| Crystal | Symmetry | Functional | Remark | Energy of mixing from BaTlSb and BaInSb in the P63mc structure [meV/atom] |
|---|---|---|---|---|
| Ba4Tl3InSb4 | No. 8 | DFT-LDA | doubtful: it includes the strain energy of another functional's geometry | 1.091 |